{"formula": "aqueous [WF2(OH)4]²⁻", "case": "octahedral, triplet", "xc": "B3LYP-D4/C-PCM with 12 explicit outer waters", "⟨d(W–F)⟩ [Å]": 2.066, "mean bond length ⟨W–OH⟩ [Å]": 2.028, "n_HB donated to outer-shell waters": 3, "H-bond count with outer waters (solute as acceptor)": 9}